Calculated properties

bare bixbyite In2O3(111), Cl atom (bonded to 2 In of the surface) of reacted SiH2Cl2 (split into ClH2Si (on O) and Cl (on In)), coverage 0.56 per nm² by PBEsol ΔSCF on r2SCAN+rVV10 geometries (remark: its lab check passed, but had no case like this; other products may be lower) -> Cl 2p3/2 BE (vs. E_vac of the adsorbate-free surface, one-point calibration to experiment) 203.40 eV
monoclinic HfO2(-111) hydroxylated to 2.3 bridged and 2.3 terminal OH groups/nm², Cl atom (bonded to Hf of the surface) of reacted WCl6 (split into Cl5W (on Hf and O) and Cl (on Hf)), adsorbed at a surface density of 0.76 × 10¹⁴ per cm² by r2SCAN ΔSCF on r2SCAN+rVV10 geometries (remark: its lab check passed, but had no case like this; other products may be lower) -> Cl 2p3/2 BE (vs. E_vac of the adsorbate-free surface, one-point calibration to experiment) 202.74 eV
Si0.5Ge0.5(100)-(2×1) slab whose dimer atoms each carry one Cl, surface Cl atom (bonded to Si, and to Hf of the adsorbate; 0.9 Å below the adsorbate-free surface's top heavy atom) beside intact adsorbed Hf(NMe2)4, adsorbed at a surface density of 0.82 × 10¹⁴ per cm² by r2SCAN ΔSCF on r2SCAN+rVV10 geometries (remark: its lab check passed, but had no case like this; one random arrangement of the alloy; at best metastable, as a reacted form is lower) -> Cl 2p3/2 BE (vs. E_vac of the adsorbate-free surface, one-point calibration to experiment) 204.33 eV
β-Si3N4(10-10) with 4.5 NH2 and 4.5 NH per nm², Cl atom (bonded to Si; one of 2 alike) of intact adsorbed SiH2Cl2, coverage 0.76 per nm² by PBEsol ΔSCF on r2SCAN+rVV10 geometries (remark: its lab check passed, but had no case like this) -> Cl 2p3/2 BE (vs. E_vac of the adsorbate-free surface, one-point calibration to experiment) 202.22 eV
bare GaAs (110) substrate, Cl atom (bonded to Zr, and to Ga of the surface; one of 2 alike) of intact adsorbed ZrCl4, adsorbed at a surface density of 0.74 × 10¹⁴ per cm² by PBEsol ΔSCF on r2SCAN+rVV10 geometries (remark: its lab check passed, but had no case like this) -> Cl 2p3/2 BE (vs. E_vac of the adsorbate-free surface, one-point calibration to experiment) 203.82 eV
bare W(110) surface, Cl atom (bonded to Ti, and to W of the surface; one of 4 alike) of intact adsorbed TiCl4, adsorbed at a surface density of 0.88 × 10¹⁴ per cm² by r2SCAN ΔSCF on r2SCAN+rVV10 geometries (remark: its lab check passed, but had no case like this; at best metastable, as a reacted form is lower) -> E_B(Cl 2p3/2) (E_F = 0, calibrated to one experimental line) 198.77 eV
clean Si(111)-(2×2) adatom–rest-atom surface, Cl atom (bonded to Si of the surface) of reacted SiCl4 (split into Cl3Si (on Si) and Cl (on Si)), adsorbed at a surface density of 0.65 × 10¹⁴ per cm² by r2SCAN ΔSCF on r2SCAN+rVV10 geometries (remark: its lab check passed, but had no case like this; the real surface's full reconstruction is left out; other products may be lower) -> Cl 2p3/2 BE (vs. E_vac of the adsorbate-free surface, one-point calibration to experiment) 203.70 eV
Ir(111)-(2×2) with 0.25 ML of O in fcc sites, Cl atom (bonded to In) of intact adsorbed InCl3, adsorbed at a surface density of 0.98 × 10¹⁴ per cm² by PBEsol ΔSCF on r2SCAN+rVV10 geometries (remark: its lab check passed, but had no case like this; partly dissociated, with a bond stretched by over 18%) -> E_B(Cl 2p3/2) (E_F = 0, calibrated to one experimental line) 197.80 eV